First-principles data

triclinic Ga3In5S4Se4 [P1, no. 1], neutral S_Se defect (site 3 of 4), 32-atom cell, from the pure elements
functional: r2SCAN+D3(BJ)
defect formation energy: -0.3 eV

monoclinic CsInP2Zn(010) surface [C2/m, no. 12], 8.3 Å film
functional: DFT (LDA)
remark: doubtful: it includes the strain energy of another functional's geometry
surface energy: 0.6 J/m²